Q: What does HSE06 hybrid DFT give for the (110) surface plane of Cs2WBr6 (cesium hexabromotungstate(IV)) in No. 225 (11.2-Å-thick slab) (remark: doubtful)?
A: The calculated band gap is 0.57 eV.

Task: estimate the r2SCAN meta-GGA result for a vanadium dopant on a titanium site (site 3 of 4) in HfZr3Ti4N8 in No. 160 (V doping level: 25%).
Answer: lattice constant a 3.117 Å, lattice constant c 60.61 Å, mean distance from the doped site to its 6 nearest neighbours 2.130 Å and change in volume per atom -1.052 %

Q: What does DFT (PBEsol) give for LaScPd5PtSi in No. 8?
A: The volume is 17.1 Å³ per atom.

Task: estimate the HSE06 hybrid DFT result for Ti4TaC4 in No. 87.
Answer: density of states within about 0.4 eV of the Fermi level 0.289 states/eV per atom